DFT results

| Formula | Case | Method | Remark | Δμ_spin of the ferromagnetic slab (coated − uncoated) [μB per molecule] |
|---|---|---|---|---|
| pristine (111) facet of Ni | ordered monolayer of the carboxylic acid C13H26O2 (R-COOH → RCOO* + ½ H2, R = dodecyl), Γ = 5.5 molecules nm⁻², 2/cell | r2SCAN+rVV10 on rev-vdW-DF2 geometries | not checked against measurements; uncertain by about 0.2 μB | 0.0 |